DFT results

When ordered Cd0.5Hg1.5GeTe4 (C2) is calculated with PET-MAD-S 1.6 (machine-learned potential), the bulk elastic modulus is 24 GPa.

We ran DFT (r2SCAN) on the (11-20) surface of MgHgS2 (R-3m) (7.9 Å film) and found that its γ_surf is 0.32 J/m².

When ordered Fr4HgAs1.5P0.5 (Pm) is calculated with hybrid DFT (HSE06), the mean shortest distance from P to any other atom is 2.400 Å and the mean shortest distance from As to any other atom is 2.501 Å.

When the (11-20) ordered In0.5Ga0.5P0.5Sb0.5 surface (P3m1) (6.3 Å film) is calculated with DFT-LDA, the ionization potential (IP) is 5.05 eV.